Sr32O31 (P2/m, #10), (001) face / PET-MAD / E_ads(CH4, molecular) (MLIP energies and geometries) -0.10 eV